W2Ru2CoPdSi6 (space group Fmm2) by RPA@r2SCAN => WRuCoSi3–WRuPdSi3 mixing energy (Pmm2 endmembers as reference) -8.351 meV/atom